{"formula": "distorted cubic TaN(100) without adsorbates", "case": "C atom (bonded to 3 H and C) of intact adsorbed EtCOOH, adsorbed at an areal density of 0.65/nm²", "xc": "RPBE ΔSCF on r2SCAN+rVV10 geometries", "remark": "not checked against measurements; the thin slab distorts; the surface is metastable, as it has a lower form; the slab is probably too thin, so it may be 0.4 eV off; at best metastable, as a reacted form is lower", "C 1s CLS (reference: C bonded to 3 H and C in gas-phase C2H5CO2H, work function φ of the adsorbate-free surface added) [eV]": -1.88}
{"formula": "4H-silicon carbide", "sg": "P63mc", "case": "complex of antisite C on the Si sublattice and Si-site Ga (C_{Si}–Ga_{Si}), 4H polytype, charge 0, spin 1/2, on the hexagonal site of Si and the quasi-cubic site of Si, about Cs symmetry, nucleus: Ga with 4 C at 1.97 to 2.20 Å, part of the defect, 2.2 Å from the atom with the most spin", "xc": "r2SCAN on HSE06 geometries", "remark": "the isotropic part lacks core polarization; in a test radical the isotropic part was over 25% off the all-electron value", "Fermi contact term for ⁶⁹Ga [MHz]": -149, "anisotropic part (A∥ − a_iso)/2 of the ⁶⁹Ga hyperfine interaction [MHz]": 29.2}
{"formula": "(101) surface of α-cristobalite SiO2 with 4.9 Q³ silanols per nm²", "case": "reaction O-AlH2(NMe3)* + NH3 → O-AlH(NH2)(NMe3)* + H2 (co-reactant's ligand exchange; following O-H* + AlH3(NMe3) → O-AlH2(NMe3)* + H2; the grafted Al is bonded to one O of the surface), in-plane supercell area of 1.63 nm²", "xc": "transition-state theory on RPBE//r2SCAN+rVV10", "remark": "r2SCAN+rVV10 missed its lab check on barriers; a barrierless path may exist", "common logarithm of the reaction rate in s⁻¹ per open site under 1 Torr of reactant gas at 100 °C": -4.0, "common logarithm of the reaction rate in s⁻¹ per open site under 1 Torr of reactant gas at 200 °C": -2.9, "common logarithm of the reaction rate in s⁻¹ per open site under 1 Torr of reactant gas at 300 °C": -2.2, "common logarithm of the reaction rate in s⁻¹ per open site under 1 Torr of reactant gas at 400 °C": -1.7, "decadic logarithm of the unimolecular rate constant (s⁻¹) for reaction of the adsorbed complex at 100 °C": 4.8}
{"formula": "Sc-substituted rutile TiO2 with interstitial lithium (16-f.u. supercell, 1 Sc_Ti, 1 Li_i)", "case": "space group P1, lowest-energy configuration sampled, fully relaxed at zero pressure, a ≤ b in the parent rutile frame", "xc": "PBEsol on r2SCAN+rVV10 geometries", "remark": "not checked against measurements; the rutile cell can't hold a distortion that may lower it", "avg. O Born effective charge (BEC, aa component) [e]": -2.93, "site-averaged b-axis Born effective charge of oxygen [e]": -2.99, "mean oxygen Born dynamical charge along c [e]": -3.62, "avg. Li Born effective charge (BEC, aa component) [e]": 1.09, "site-averaged b-axis Born effective charge of lithium [e]": 1.08, "mean lithium Born dynamical charge along c [e]": 1.04}
{"formula": "bare Ge(100), with buckled dimers (p(2×2))", "case": "etch step COF2(g) → COF (on 1 Ge) + F (on 1 Ge) (COF2 breaking its C-F bond), 1.28 nm² cell", "xc": "HSE06-D3(BJ)//r2SCAN+rVV10", "remark": "not checked against measurements; the path starts from an adduct; the saddle covers only a later part of the step", "reaction barrier measured from the adsorbed initial state [eV]": 0.40, "transition-state energy relative to the separated reactants [eV]": 0.06, "overall E_a (max. rise from any state to a later state) [eV]": 0.40}
{"formula": "m-hafnium oxide", "case": "complex of an O vacancy and interstitial H (V_{O}–H_{i}), 3-fold Hf-coordinated O site, mean distance 2.08 Å, total magnetic moment 0 μB for q = +1 and 1 μB for q = 0", "xc": "r²SCAN", "remark": "one charge is never the lowest (negative U); the host also self-traps holes; such values missed their lab check", "full width at half maximum of the emission band at 0 K for hole capture at charge 0 [eV]": 0.50}
{"formula": "tetragonal copper dialuminide (CuAl2)", "sg": "I4/mcm", "case": "C16 crystal, stretched in the [100] direction, cell otherwise free to relax", "xc": "r²SCAN", "volume strain ε_V in tension at ε = 9.4% [%]": 4.0, "volume strain ε_V in tension at ε = 10% [%]": 4.1, "volume strain ε_V in tension at ε = 11.2% [%]": 4.4, "volume strain ε_V in tension at ε = 11.9% [%]": 4.4, "volume strain ε_V in tension at ε = 12.5% [%]": 4.2}
{"formula": "amorphous In-Zn oxide (In:Zn = 2:1)", "case": "In atom (bonded to 5 O and 1 H; to 5 O without the defect; 2.04 Å from the defect) at interstitial H (charge -1; as H on metal; nearest metals Zn at 1.7 Å, In at 2.0 Å, Zn at 2.5 Å, In at 3.1 Å and In at 3.3 Å)", "xc": "r²SCAN", "remark": "such values missed their lab check, which had only other elements; a learned potential made the glass; usually not the lowest form at this charge; includes a lasting rearrangement of the glass", "quadrupole coupling constant C_Q of ¹¹⁵In [MHz]": 145, "η_Q": 0.70}
{"formula": "α-alumina", "sg": "R-3c", "case": "complex of Al-site La and the O self-interstitial (La_{Al}–O_{i}), ground-state configuration in each charge state", "xc": "HSE", "remark": "the supercell may bias an open shell's anisotropy; not checked against measurements", "algebraically smallest eigenvalue of P_ij, the elastic dipole tensor, in the +1 charge state with E_F at the valence-band edge (positive if the crystal expands) [eV]": 35.0, "intermediate principal value of the elastic dipole tensor (positive = expansive) for charge state +1, Fermi level at the VBM [eV]": 42.1, "largest principal value of the elastic dipole tensor in charge state +1 with the Fermi level at the VBM (positive for lattice expansion) [eV]": 53.9}
{"formula": "Ga dangling bond (backed by three As) after F addition, near the HfO2/GaAs(110) interface", "case": "0.9 Å beneath interface 1 in GaAs, upper (110) GaAs–HfO2 interface", "xc": "HSE", "remark": "one site in one model; the site was built around H, so may be tight; a lower structure may be missing; the passivant also bonds to other atoms; not checked against measurements", "E_pass (vs. F2 molecules, E_F at GaAs midgap, exothermic if negative) [eV]": -4.69, "passivation reaction energy (negative if exothermic) from HF, releasing 1/2 H2, Fermi level at mid-gap of GaAs [eV]": -1.79}
{"formula": "substitutional Cu–V_Al pair diffusion along the Σ3 (112)[1-10] symmetric tilt grain boundary in CsCl-type RhAl", "xc": "RPBE", "remark": "not checked against measurements", "migration activation energy E_a,m parallel to [1-10] [eV]": 2.06, "migration activation energy E_a,m parallel to [11-1] [eV]": 2.71, "lowest-direction migration energy relative to bulk [eV]": -0.18, "migration barrier in the easiest direction minus the bulk's, plus the segregation energy [eV]": 0.08}
{"formula": "one Cl atom replacing one O atom in amorphous In-Ga-Zn oxide (In:Ga:Zn atomic ratio 1:3:2)", "case": "oxygen site, original nearest neighbors: Ga 1.85 Å, In 2.09 Å, In 2.09 Å", "xc": "HSE06 (relaxed in HSE06)", "remark": "a learned potential made the glass; not checked against measurements; one site in one model; one of its charges may have a lower form", "(+/-) defect level below the bottom of the conduction band [eV]": -0.26}